[a search for surface states (r2SCAN)] MgCd2ZnSe4 [I-4] (remark: may differ on a face or cut of like energy): calculated reach of empty surface states into the gap = 0.00 eV, calculated reach of filled surface states into the gap = 0.00 eV, calculated part of the gap that surface states fill = 0.00 eV
[a search for surface states (r2SCAN)] LaYO3 [Ibca]: calculated reach of empty surface states into the gap = 0.50 eV, calculated reach of filled surface states into the gap = 0.42 eV, calculated part of the gap that surface states fill = 0.92 eV
[a search for surface states (r2SCAN)] GaAlP2 [P-4m2] (remark: may differ on a face or cut of like energy): calculated reach of empty surface states into the gap = 0.46 eV, calculated reach of filled surface states into the gap = 0.00 eV, calculated part of the gap that surface states fill = 0.46 eV
[a search for surface states (r2SCAN+rVV10)] Ag2BeSiS4 [I-4] (remark: may differ on a face or cut of like energy; a learned potential puts a cut that couldn't be used 0.10 J/m² lower): calculated reach of empty surface states into the gap = 0.06 eV, calculated reach of filled surface states into the gap = 0.13 eV, calculated part of the gap that surface states fill = 0.20 eV
[a search for surface states (r2SCAN)] Ca2SnO4 [Pbam] (remark: may differ on a face or cut of like energy): calculated reach of empty surface states into the gap = 0.12 eV, calculated reach of filled surface states into the gap = 0.53 eV, calculated part of the gap that surface states fill = 0.65 eV
[a search for surface states (r2SCAN+rVV10)] Cu2In2Se3S [C2] (remark: may differ on a face or cut of like energy): calculated reach of empty surface states into the gap = 0.00 eV, calculated reach of filled surface states into the gap = 0.00 eV, calculated part of the gap that surface states fill = 0.00 eV
[a search for surface states (r2SCAN+rVV10)] DyAgTe2 [P-421m] (remark: 4f levels left out): calculated reach of empty surface states into the gap = 0.00 eV, calculated reach of filled surface states into the gap = 0.00 eV, calculated part of the gap that surface states fill = 0.00 eV
[a search for surface states (r2SCAN)] Ca5ZnO6 [C2/m] (remark: may differ on a face or cut of like energy): calculated reach of empty surface states into the gap = 0.66 eV, calculated reach of filled surface states into the gap = 0.16 eV, calculated part of the gap that surface states fill = 0.82 eV